First-principles data

At the DFT-r2SCAN level, Au2Cd3 in I4/mmm shows a root-mean-square Fermi speed ⟨v_F²⟩^(1/2) of 13.52 10⁵ m/s, a plasma frequency along the a axis of 8.51 eV, an intraband plasma frequency for b-axis polarisation of 8.51 eV and a Drude plasma frequency for E ∥ c of 7.53 eV.